Q: What does r2SCAN+rVV10 give for Be-doped anatase TiO2 with 1 Be substituting for Ti and 1 oxygen vacancy per 12 formula units (lowest arrangement found, stress-free, space group Cm, the ideal anatase cell's axes a ≤ b) (remark: this method missed its lab check)?
A: The soft-mode frequency along a is 87 cm-1, the soft-mode frequency along b is 284 cm-1, the soft-mode frequency along c is 349 cm-1, the soft-mode share of the ionic permittivity along a is 0.27, the soft-mode share of the ionic permittivity along b is 0.10 and the soft-mode share of the ionic permittivity along c is 0.32.

Q: What does PBEsol ΔSCF on r2SCAN+rVV10 geometries give for a surface Mo atom (bonded to O and 10 Mo, and to In of the adsorbate; 1.1 Å below the adsorbate-free surface's top heavy atom) beside reacted InMe3 (split into CH3In (on Mo) and 2 × CH3 (on Mo)) on Mo(110), with half a layer of O in threefold hollows (2×1) (coverage 0.89 per nm²) (remark: its lab check passed, but had no case like this; other products may be lower)?
A: The core-level Mo 3d5/2 binding energy (from the Fermi level, calibrated to one measured line) is 228.00 eV and the core-level Mo 3d5/2 binding-energy shift (relative to the substrate's own line) is 0.10 eV.

Task: estimate the transition-state theory on HSE06-D3(BJ)//r2SCAN+rVV10 result for the reaction H* + Cl* → HCl(g) (recombinative desorption) at neighbouring atoms of two dimers in one row (Si-H and Ge-Cl) on 2×1-reconstructed Si(001), otherwise H-terminated (2.36 nm² cell) (remark: r2SCAN+rVV10 missed its lab check on barriers; a lower path may exist; the saddle may be that of another motion).
Answer: log10 of the rate constant of crossing the barrier in s⁻¹ (400 °C) -5.1, log10 of the rate constant of crossing the barrier in s⁻¹ (600 °C) -0.5, log10 of the rate constant of crossing the barrier in s⁻¹ (800 °C) 2.3 and log10 of the rate constant of crossing the barrier in s⁻¹ (1000 °C) 4.3

Task: estimate the r2SCAN+rVV10 result for a gain peak (mostly the O-H stretch of weakly hydrogen-bonded OH bonded to Ge; the lower in wavenumber of 2 such) in the infrared difference spectrum (after less before, reacting groups only, field normal to the surface, 20 cm-1 line width) of the step O-H* + SiMe3(NMe2) → O-SiMe3* + HNMe2 on (OH + H)/Ge(100)-(2×1) with one pair on every dimer and all pairs oriented alike along the row (1.3 nm² cell) (remark: the product may have lower forms).
Answer: harmonic wavenumber 3658 cm-1

Task: estimate the r2SCAN+rVV10 result for Br-covered Ir(111) at a coverage of 1.3 Br atoms/nm², starting from the clean surface (0.76 nm² cell) (remark: from a provisional projection).
Answer: mean Br-Ir ICOHP (added Br bonded to 3 Ir, in an fcc hollow) -1.75 eV and mean Br-Ir bond order ICOBI (added Br bonded to 3 Ir, in an fcc hollow) 0.28

Q: What does B3LYP-D4/C-PCM with 12 explicit outer waters give for the [Ru(C2H3O2)2(H2O)4]⁺ cation in water (octahedral, doublet, ligand bound by 2 carboxyl O; ligand, in any protonation state: acetate)?
A: The mean bond length from Ru to the ligand's carboxyl O is 2.035 Å, the mean bond length from Ru to water is 2.066 Å, the number of hydrogen bonds donated to the outer waters is 6 and the number of hydrogen bonds accepted from the outer waters is 3.

Task: estimate the collision-limit rate theory on CCSD(T)//ωB97X-D3(BJ) result for the homogeneous gas reaction in which Hf(CH3O)4 and Al(CH3)3 swap ligands to yield Hf(CH3O)3(CH3) and Al(CH3O)(CH3)2 (remark: not checked against measurements; no saddle was found, and the real rate may be far lower; one step's saddle wasn't found in DFT; the pair may be trapped as a complex).
Answer: log10 of an upper bound on the rate constant in cm³ molecule⁻¹ s⁻¹ (100 °C, high-pressure limit) -11.9, log10 of an upper bound on the rate constant in cm³ molecule⁻¹ s⁻¹ (200 °C, high-pressure limit) -11.1, log10 of an upper bound on the rate constant in cm³ molecule⁻¹ s⁻¹ (300 °C, high-pressure limit) -10.5 and log10 of an upper bound on the rate constant in cm³ molecule⁻¹ s⁻¹ (400 °C, high-pressure limit) -10.1

Task: estimate the HISS result for a C_O center in α-quartz silica [P3_221, trigonal] (net spin 2 μB at charge 0 and 1 μB at charge -1) (remark: from an extrapolated curve; such barriers missed their lab check, and real ones can be far lower).
Answer: classical capture barrier from the configuration-coordinate curves (electron capture at charge 0) 0.56 eV

Task: estimate the HSE06 ΔSCF on r2SCAN+rVV10 geometries result for a surface Ti atom (bonded to 5 O, and to N of the adsorbate; 1.4 Å below the adsorbate-free surface's top heavy atom) beside reacted Hf(NMe2)4 (turned into C8H25HfN4 (with H from the slab, on O and Ti)) on hydroxylated anatase TiO2(001), with 4.7 terminal OH per nm² (coverage 0.78 per nm²) (remark: its lab check passed, but had no case like this; the real surface's full reconstruction is left out; its calibration, in a metal, may not carry over; other products may be lower; less sure, as electrons probably drifted into a level that the hole pulls down; less sure for a transition metal in a compound).
Answer: core-level Ti 2p3/2 binding energy (from the vacuum level of the adsorbate-free surface, calibrated to one measured line) 463.37 eV

Task: estimate the HSE06 ΔSCF on r2SCAN geometries result for an In atom (with a share of the trapped electrons; neighbours O at 2.06 and 2.14 Å; nearest metal Zn at 2.56 Å; 2.48 Å from the defect) at an O vacancy holding one H (charge -1; as H on metal; the missing O was bonded to 2 In and 1 Ga; nearest metals Ga at 2.0 Å, In at 2.6 Å, In at 2.9 Å, Ga at 2.9 Å and Zn at 3.3 Å) in a-InGaZnO4 (low density, 5.53 g/cc) (remark: not checked against measurements; a learned potential made the glass; metals trap two of the electrons, and in HSE06 such forms are almost never as stable as charge +1; without the cell's charged background, about 0.2 eV higher per unit of positive charge).
Answer: core-level In 3d binding-energy shift (relative to its element's mean in the defect-free film) -0.28 eV

Q: What does r2SCAN+rVV10 give for the TaC(100)-supported Rh_5 cluster (bare support) (lowest heaped or upright form)?
A: The shortest Rh-Rh distance within the cluster is 2.57 Å, the shortest distance to a surface C atom is 1.92 Å, the net Bader charge on the cluster is -1.41 e, the net Hirshfeld spin moment on the cluster is 0.0 μB and the adhesion energy against the free cluster frozen in this shape (positive if bound) is 14.53 eV.

Task: estimate the r2SCAN+rVV10 result for one Co atom on free-standing graphene with a six-atom hole (one ring) whose 6 rim atoms each carry one F (remark: not checked against measurements; a trap on the path costs more to leave).
Answer: barrier to pass through the sheet from where it lands 0.69 eV